| Crystal | System | Method | Remark | Result |
|---|---|---|---|---|
| elementary step N<sub>2</sub>H<sub>4</sub>* ⟶ NH<sub>2</sub>NH* + H* on a Ru(10-15) surface precovered with 2,4-dimethylpentadienyl (C7H11) at 1.2 nm⁻² | 1.69 nm² cell, dmpd: 2,4-dimethylpentadienyl | RPBE//rev-vdW-DF2 | any barrier to entering the layer is left out | energy of the transition state relative to the gas-phase reactant -0.12 eV |
| (CH<sub>3</sub>)<sub>3</sub>CNH<sub>2</sub>(ads) → CH<sub>3</sub>C(CH<sub>2</sub>)(CH<sub>3</sub>)NH<sub>2</sub>(ads) + H(ads) on Rh(111) at a PF<sub>3</sub> precoverage of 3.0 nm⁻² | simulation cell of 1.01 nm² in the surface plane | r2SCAN+rVV10//rev-vdW-DF2 | the same calculation in rev-vdW-DF2 missed its lab check on clean surfaces' barriers; any barrier to entering the layer is left out; the slab's lower magnetic state isn't used | energy of the transition state relative to the gas-phase reactant -1.12 eV |
| reaction Co(iPr-amd)2* → Co(CH3CH(CH2)NC(CH3)NCH(CH3)CH3)(iPr-amd)* + H* on Co/Si-terminated CoSi(100) precovered with 2.6 CH3 per nm² | 1.56 nm² cell, iPr-amd: N,N'-diisopropylacetamidinate | rev-vdW-DF2 | this method missed its lab check on clean surfaces' barriers | energy of the transition state relative to the gas-phase reactant -2.27 eV |
| MoO<sub>2</sub>Br<sub>2</sub>* → MoOBr<sub>2</sub>* + O* step on Si-terminated Mo<sub>3</sub>Si(110) at a CH<sub>3</sub> precoverage of 7.4 nm⁻² | simulation cell of 1.35 nm² in the surface plane | optB88-vdW//rev-vdW-DF2 | the same calculation in rev-vdW-DF2 missed its lab check on clean surfaces' barriers; the layer has a lower arrangement that the search missed; the layer rearranges into a higher form than its reference, and a lower one may exist | energy of the transition state relative to the gas-phase reactant -0.49 eV; energy of the transition state less that on the clean surface, both relative to the gas 2.09 eV |
| surface reaction SiH(CH<sub>3</sub>)<sub>3</sub>_ads → SiH(CH<sub>3</sub>)<sub>2</sub>_ads + CH<sub>3</sub>_ads on Mo(110) with an I precoverage of 5.3 × 10¹⁴ atoms/cm² | simulation cell of 1.12 nm² in the surface plane | RPBE//rev-vdW-DF2 | the barrier may be too high, as the path starts above the reactants' lowest state; the layer rearranges into a higher form than its reference, and a lower one may exist; only an estimate, as no saddle converged | energy of the transition state relative to the gas-phase reactant 2.65 eV; energy of the transition state less that on the clean surface, both relative to the gas 1.02 eV |
| reaction Ir(cod)(Cp)* → Ir(cyclo[CCHCHCHCH])(cod)* + H* on Ir(211) precovered with 7.7 NH per nm² | 1.82 nm² cell, cod: 1,5-cyclooctadiene | rev-vdW-DF2 | this method missed its lab check on clean surfaces' barriers; any barrier to entering the layer is left out | energy of the transition state relative to the gas-phase reactant -0.19 eV |
| reaction Ni(dmap)2* → Ni(CH3N(CH3)CH2C(CH3)O)(dmap)* + H* on Al/Ni-terminated NiAl(110) precovered with 2.4 CH3 per nm² | 1.64 nm² cell, dmap: 1-dimethylamino-2-propoxide | r2SCAN+rVV10//rev-vdW-DF2 | the same calculation in rev-vdW-DF2 missed its lab check on clean surfaces' barriers; any barrier to entering the layer is left out | energy of the transition state relative to the gas-phase reactant -1.18 eV |
| the reaction Mo(N(CH3)2)4* → Mo(CH3NCH2)(N(CH3)2)3* + H* on Si-terminated tetragonal MoSi2(112) precovered with 4.8 H per nm² | 1.65 nm² cell | r2SCAN+rVV10//rev-vdW-DF2 | the same calculation in rev-vdW-DF2 missed its lab check on clean surfaces' barriers; the surface itself rearranges; any barrier to entering the layer is left out | energy of the transition state relative to the gas-phase reactant -2.59 eV |
| Al(CH<sub>3</sub>)<sub>2</sub>Cl* → Al(CH<sub>3</sub>)<sub>2</sub>* + Cl* on I-precovered, Al-terminated Al<sub>3</sub>Ta(110) (5.7 I/nm²) | simulation cell of 1.4 nm² in the surface plane | optB88-vdW//rev-vdW-DF2 | the same calculation in rev-vdW-DF2 missed its lab check on clean surfaces' barriers; the layer rearranges into a higher form than its reference, and a lower one may exist; any barrier to entering the layer is left out | energy of the transition state relative to the gas-phase reactant -0.52 eV |
| reaction Ti(N(CH3)2)3(Cp)* → Ti(cyclo[CCHCHCHCH])(N(CH3)2)3* + H* on Si-terminated C54-TiSi2(111) precovered with 17.6 Ti per nm² | simulation cell of 1.82 nm² in the surface plane | optB88-vdW//rev-vdW-DF2 | the same calculation in rev-vdW-DF2 missed its lab check on clean surfaces' barriers; the program warned about an electronic state | energy of the transition state relative to the gas-phase reactant -3.45 eV |
| reaction SiH2I2* → SiH2I* + I* on Si-terminated PtSi(011) (axes b < a < c) precovered with 6.3 I per nm² | simulation cell of 1.58 nm² in the surface plane | r2SCAN+rVV10//rev-vdW-DF2 | the same calculation in rev-vdW-DF2 missed its lab check on clean surfaces' barriers; the barrier may be too high, as the path starts above the reactants' lowest state; the layer rearranges into a higher form than its reference, and a lower one may exist | energy of the transition state relative to the gas-phase reactant 1.29 eV |
| the reaction Sc(N(CH3)2)3* → Sc(N(CH3)2)2* + N(CH3)2* on Al/Sc-terminated Al3Sc(111) precovered with 5.4 C2H5 per nm² | 2.03 nm² cell | RPBE//rev-vdW-DF2 | the layer rearranges into a higher form than its reference, and a lower one may exist | energy of the transition state relative to the gas-phase reactant 3.16 eV |